Simulation summary

Calculations on RuHCl(CO)$_{3}$* + H* -> RuCl(CO)$_{3}$* + H$_{2}$* on Ru (0001) with rev-vdW-DF2 (remark: this method missed its lab check; a ligand is bound by another atom than usual; only an estimate, as no saddle converged) yield an activation barrier from the separately adsorbed reactants of 0.92 eV.
Calculations on the reaction MoH((CH3)3CN)2Cl* + H* → Mo((CH3)3CN)2Cl* + H2* on Mo(110) with RPBE//rev-vdW-DF2 (remark: a ligand is bound by another atom than usual; probably too high; only an estimate, as no saddle converged; further bonds break past the saddle) yield an activation barrier from the separately adsorbed reactants of 1.63 eV.